First-principles data

r2SCAN ΔSCF on r2SCAN+rVV10 geometries predicts that a C atom (in CH2O2; bonded to H and 2 O, and to Si of the surface) of reacted HCOOH (inserted into a surface Si-Si bond) on Si(100)-(2×1):F with F–Si–Si–F dimers (adsorbed at an areal density of 0.85/nm²) (remark: not checked against measurements; other products may be lower) has a core-level C 1s binding-energy shift (relative to C bonded to H and 2 O in gaseous HCOOH) of -2.28 eV, an initial-state part of the C 1s shift (relative to C bonded to H and 2 O in gaseous HCOOH) of 0.90 eV and a final-state (screening) part of the C 1s shift (relative to C bonded to H and 2 O in gaseous HCOOH) of -3.18 eV.
PBEsol ΔSCF on r2SCAN+rVV10 geometries gives a C atom (bonded to O and Mo; C-O 1.21 Å, C-Mo 1.95 Å; one of 2 alike) of intact adsorbed Mo(CO)6 on clean AlN(10-10) surface (adsorbed at an areal density of 1.08/nm²) (remark: not checked against measurements; a bond of the surface opens) a core-level C 1s binding-energy shift (relative to C bonded to O and Mo in gaseous hexacarbonylmolybdenum) of -2.66 eV.
HSE06 ΔSCF on r2SCAN+rVV10 geometries predicts that a C atom (in C3H7O2V; bonded to H, O and 2 C) of the adsorbed product of the step O-H* + O-VO(OiPr)2* → (O)2VO(OiPr)* + iPrOH (earlier: VO(OiPr)3 binds at O-H and loses OiPr as iPrOH) on amorphous SiO2 with 4.1 OH groups/nm² (adsorbed at an areal density of 0.69/nm²) (remark: not checked against measurements; one small patch, and a learned potential made the glass; the surface is metastable, as it has a lower form; the product may have lower forms) has a core-level C 1s binding-energy shift (relative to C bonded to H, O and 2 C in gaseous VO(OiPr)3) of 0.56 eV.
r2SCAN ΔSCF on r2SCAN+rVV10 geometries gives a C atom (bonded to 3 H and O; one of 4 alike) of intact adsorbed Hf(OMe)4 on fully NH-covered TiN(111), with NH on the N sites that continue the bulk lattice (adsorbed at an areal density of 1.08/nm²) (remark: not checked against measurements; an idealized termination; the hole is probably overscreened in this small cell) a core-level C 1s binding-energy shift (relative to C bonded to 3 H and O in gaseous Hf(OMe)4, after adding the adsorbate-free surface's work function) of -3.26 eV and a final-state (screening) part of the C 1s shift (relative to C bonded to 3 H and O in gaseous Hf(OMe)4, after adding the adsorbate-free surface's work function) of -1.31 eV.
PBEsol ΔSCF on r2SCAN geometries predicts that Ni on C's site in C (space group Fd-3m) (charge +2, atom: C with 3 C at 1.50 Å and 1 Ni at 1.77 Å, 1.8 Å from the defect) (remark: such values missed their lab check; one k-point can split like atoms by about 0.3 eV; less sure, as charge may have moved towards the hole) has a core-level C 1s binding-energy shift (relative to the perfect crystal) of 1.20 eV.
r2SCAN ΔSCF on r2SCAN+rVV10 geometries gives a C atom (bonded to H and 2 C, and to Si of the surface) of intact adsorbed Ru(EtCp)2 on adsorbate-free (100) surface of Si0.5Ge0.5 with p(2×2)-ordered tilted dimers (adsorbed at an areal density of 0.82/nm²) (remark: not checked against measurements; one random arrangement of the alloy; partly dissociated, with a bond stretched by over 18%) a core-level C 1s binding-energy shift (relative to C bonded to H, 2 C and Ru in gaseous Ru(EtCp)2, 1.43, 1.43 and 2.18 Å from its heavy neighbours) of -0.42 eV, an initial-state part of the C 1s shift (relative to C bonded to H, 2 C and Ru in gaseous Ru(EtCp)2, 1.43, 1.43 and 2.18 Å from its heavy neighbours) of 1.16 eV and a final-state (screening) part of the C 1s shift (relative to C bonded to H, 2 C and Ru in gaseous Ru(EtCp)2, 1.43, 1.43 and 2.18 Å from its heavy neighbours) of -1.58 eV.
r2SCAN ΔSCF on r2SCAN+rVV10 geometries predicts that a C atom (bonded to 2 C and F) of intact adsorbed hexafluorobutadiene on bare m-HfO2(001) surface (adsorbed at an areal density of 0.95/nm²) (remark: not checked against measurements; the surface is metastable, as it has a lower form; at best metastable, as a reacted form is lower; a bond of the surface opens) has a core-level C 1s binding-energy shift (relative to C bonded to 2 C and F in gaseous C4F6) of -1.33 eV, an initial-state part of the C 1s shift (relative to C bonded to 2 C and F in gaseous C4F6) of 0.07 eV and a final-state (screening) part of the C 1s shift (relative to C bonded to 2 C and F in gaseous C4F6) of -1.40 eV.
PBEsol ΔSCF on r2SCAN+rVV10 geometries gives a C atom (bonded to 3 H and C; C-C 1.52 Å; one of 8 alike) of intact adsorbed Ta(NtBu)(NEt2)3 on clean (0001) face of Al2O3 in the alpha phase (adsorbed at an areal density of 0.73/nm²) (remark: not checked against measurements; partly dissociated, with a bond stretched by over 18%) a core-level C 1s binding-energy shift (relative to C bonded to 3 H and C in gaseous Ta(NtBu)(NEt2)3, a mean over 8 such atoms) of -0.18 eV.
r2SCAN ΔSCF on r2SCAN+rVV10 geometries gives a C atom (bonded to 2 H, N and C; one of 4 alike) of intact adsorbed Zr(NEtMe)4 on bare Cu(111) (coverage 0.67 per nm²) (remark: not checked against measurements) a core-level C 1s binding-energy shift (relative to C bonded to 2 H, N and C in gaseous Zr(NEtMe)4, after adding the adsorbate-free surface's work function) of -0.34 eV, an initial-state part of the C 1s shift (relative to C bonded to 2 H, N and C in gaseous Zr(NEtMe)4, after adding the adsorbate-free surface's work function) of 1.45 eV and a final-state (screening) part of the C 1s shift (relative to C bonded to 2 H, N and C in gaseous Zr(NEtMe)4, after adding the adsorbate-free surface's work function) of -1.79 eV.
PBEsol ΔSCF on r2SCAN+rVV10 geometries predicts that a C atom (in C4H13N2Si; bonded to 3 H and N; 4.1 Å above the adsorbate-free surface's top heavy atom; one of 3 alike) of the adsorbed product of the step O-H* + SiH(NMe2)3 → O-SiH(NMe2)2* + HNMe2 on hydroxylated anatase TiO2(001), with 4.7 terminal OH per nm² (coverage 0.78 per nm²) (remark: not checked against measurements; the real surface's full reconstruction is left out; the product may have lower forms) has a core-level C 1s binding-energy shift (relative to C bonded to 3 H and N in gaseous SiH(NMe2)3) of 0.28 eV.
RPBE ΔSCF on r2SCAN+rVV10 geometries gives a C atom (in C4H12N2Ti; bonded to 3 H and N; one of 4 alike) of the adsorbed product of the step Ti(NMe2)3* → Ti(NMe2)2* + NMe2* (earlier: Ti(NMe2)4 dissociates at its bond to NMe2) on bare (110)-oriented tungsten surface (adsorbed at an areal density of 0.88/nm²) (remark: not checked against measurements; the product may have lower forms) a core-level C 1s binding-energy shift (relative to C bonded to 3 H and N in gaseous Ti(NMe2)4, a mean over 8 such atoms, after adding the adsorbate-free surface's work function) of -0.60 eV.
PBEsol ΔSCF on r2SCAN+rVV10 geometries predicts that a C atom (in C6H18N3O3Zr; bonded to 2 H, N and O) of the adsorbed product of the step O-Zr(NMe2)3* + O3 → O-Zr(NMe2)2(NMeCH2-OOOH)* (earlier: Zr(NMe2)4 binds at O-H and loses NMe2 as HNMe2) on ZrO2(-111) (monoclinic, hydroxylated, bridging OH at 4.5 nm⁻²) (adsorbed at an areal density of 0.75/nm²) (remark: not checked against measurements; the product may have lower forms) has a core-level C 1s binding-energy shift (relative to C bonded to 3 H and N in gaseous Zr(NMe2)4, a mean over 8 such atoms) of 0.81 eV.